Calculated properties

Calculations on Sr$_{4}$Si$_{2}$O$_{7}$F$_{2}$ [P2$_{1}$/c, #14] with HSE06 hybrid DFT yield a computed direct band gap of 6.13 eV and a computed SOC-corrected band gap of 6.08 eV.
Calculations on Fe5Ge2 [P63cm] with r2SCAN meta-GGA yield an enthalpy of formation of 0.0 eV/atom.
Calculations on LiZr$_{2}$(PO$_{4}$)$_{3}$ [R-3c, #167] with r2SCAN meta-GGA yield an elastic modulus c$_{11}$ of 184 GPa, an elastic modulus c$_{12}$ of 79.2 GPa, an elastic modulus c$_{13}$ of 40.8 GPa, an elastic modulus c$_{33}$ of 96.4 GPa, an elastic modulus c$_{44}$ of 39.3 GPa and an elastic modulus c$_{14}$ of -9.2 GPa.
With r2SCAN meta-GGA, we obtain for YRh$_{5}$ intermetallic [P6/mmm, #191] a number of 4d electrons per yttrium atom in filled states of 1.9, an yttrium 4d band centre (filled states only, Fermi level at zero) of -2.42 eV, a number of 4d electrons per rhodium atom in filled states of 8.2 and a rhodium 4d band centre (filled states only, Fermi level at zero) of -2.60 eV.
With r2SCAN meta-GGA, we obtain for titanium palladium antimonide (Ti$_{10}$PdSb$_{5}$) [I422, #97] a volume of 18 A^3/atom.
Calculations on sodium protactinium phosphide (NaPaP$_{2}$) [R-3m, #166] with r2SCAN meta-GGA yield an average electron effective mass of 3.60 mₑ.
With r2SCAN meta-GGA, we obtain for Ca$_{3}$ScAg$_{4}$ intermetallic [P4/mmm, #123] a DOS(E$_{F}$) of 0.85 per eV per atom.
In experiments on GeO (amorphous), the refractive index is 1.78. Calculations on GeO [I4/m, #87] with r²SCAN+rVV10 shifted to the HSE06 gap yield an ordinary refractive index at 589 nm of 2.38 and an index of refraction along c at a wavelength of 589 nm of 2.60.
Calculations on SrAl2SiS6 [C2/c] with r²SCAN+rVV10 yield a volume of 25 A^3/atom.
With r2SCAN meta-GGA, we obtain for LaPd$_{2}$Sn$_{2}$ intermetallic [I4/mmm, #139] a position of the reflectivity dip of 470 nm and a reflectance at the local minimum of the reflection spectrum of 30 %.
With r2SCAN meta-GGA, we obtain for NiSbTe [P2$_{1}$/c, #14] a magnitude of the Sb quadrupole coupling constant of 329 MHz, a highest zero-field quadrupole resonance frequency of the Sb nuclei of 97.8 MHz, an electric field gradient V$_{zz}$ at Te of -11.8 ×10²¹ V/m² and a (V$_{xx}$ − V$_{yy}$)/V$_{zz}$ at the Te site of 0.82.
With r²SCAN+U, we obtain for orthorhombic Sr3YMn2O8 [Amm2] a minimum manganese–oxygen bond distance d$_{min}$ of 1.91 Å, a minimum yttrium–oxygen bond distance d$_{min}$ of 2.30 Å and a minimum strontium–oxygen bond distance d$_{min}$ of 2.39 Å.
With r²SCAN+U+rVV10 shifted to the HSE06 gap, we obtain for rubidium sodium manganese chloride (RbNa$_{2}$MnCl$_{6}$) [P1, #1] a RI (long-wavelength limit) of 1.75, a high-frequency dielectric constant of 3.07, a n(589 nm) of 1.81, a long-wavelength birefringence of 0.154, a birefringence (λ = 589 nm) of 0.288 and an absorption threshold for vertical transitions at α = 1 μm⁻¹ of 1.79 eV.
Calculations on TlH$_{5}$P$_{2}$O$_{8}$ [C2/c, #15] with r2SCAN meta-GGA yield an average electron effective mass of 1.20 mₑ.
Calculations on Cs3BiO4 [P-1] with r2SCAN meta-GGA yield an enthalpy of formation of -1.4 eV/atom.
With r2SCAN meta-GGA, we obtain for D03 Fe$_{3}$Al an unscreened free-carrier plasma energy ħω_p of 6.50 eV, a localised surface plasmon Q factor (−ε$_{1}$/ε$_{2}$) for 633 nm light of 0.14, a solar energy absorption of an opaque layer of 38 %, a visible transmittance T$_{vis}$ at a film thickness of 10 nm of 25 % and a ⟨ε$_{2}$^inter⟩ (800–2500 nm) of 14.